Simulation summary

r2SCAN gives B-for-Ti substitution in amorphous TiB₂ (sample mean, one value per site) (remark: a learned potential made the glass) a Bader partial charge of boron of -0.40 e, a VB(B) of 9.2 Å^3, a B magnetic moment of 0 Bohr magnetons and a distance from B to its nearest neighbor of 1.71 Å. RPBE predicts that a Bᵢ center in Ni (space group #225) (ferromagnetic phase, B at its ground-state site, 6 Ni in its first shell) has a partial charge on boron from Bader analysis of -0.09 e, a volume of the B atom's Bader basin of 6.4 Å^3, a local magnetic moment on B of 0.03 Bohr magnetons and a change in total magnetic moment relative to the perfect crystal of -2.3 Bohr magnetons. r2SCAN on r2SCAN+rVV10 geometries gives a B atom (in BI; bonded to I, and to 3 Cu of the surface) of reacted BI3 (split into BI (on Cu) and 2 × I (on Cu)) on clean Cu(111) surface (at a coverage of 1.14/nm²) (remark: other products may be lower) an atoms-in-molecules (AIM) charge on B in the ground state of 0.19 e, a Bader charge on core-ionised B, counting the hole's positive charge of -0.74 e and an adsorbate Bader electron gain in the core-hole state (overstates charge transfer) of 1.50. r2SCAN on r2SCAN+rVV10 geometries gives a B atom (bonded to 3 Cl, and to N of the surface) of intact adsorbed BCl3 on fully NH-covered TiN(111), with NH on the N sites that continue the bulk lattice (at a coverage of 1.08/nm²) (remark: an idealized termination) an atoms-in-molecules (AIM) charge on B in the ground state of 2.08 e, a Bader charge on core-ionised B, counting the hole's positive charge of 0.73 e and an adsorbate Bader electron gain in the core-hole state (overstates charge transfer) of 0.92. r2SCAN gives one B atom captured by the N monovacancy in TaN (space group #189) (B at a site neighboring 5 Ta) a partial charge on boron from Bader analysis of -1.39 e and a volume of the B atom's Bader basin of 10.6 Å^3. r2SCAN gives V_N–Mg_B in h-BN (space group #194) (at the measured lattice, charge -2, atom: B with 2 N at 1.49 to 1.62 Å and 1 B at 1.86 Å, 1.2 Å from the defect) (remark: the vacancy's electrons may be shared out unevenly) a QTAIM atomic charge of B in the ground state of 0.94 e and a Δq_Bader(B) relative to the pristine bulk of -1.28 e. r2SCAN gives an additional B atom in a-Ti₃₅Al₁₅N₅₀ (in one cell, at the highest saddle of the easiest endless path, with nearby atoms N 1.43, N 1.44, Ti 2.23, Ti 2.33, Ti 2.53 Å away) (remark: a learned potential made the glass) a B net atomic charge (Bader partitioning) of 1.45 e, an approx. partial volume V_B of 0.0 Å^3, a change in total magnetic moment of the supercell when B is added of 0.83 Bohr magnetons and a largest displacement magnitude among host atoms (on Ti) of 0.57 Å.